Computed values

* BiTh in R3̄m, under uniaxial strain of +1% in the [0001] direction: GGA-PBEsol mean transverse strain -0.463 %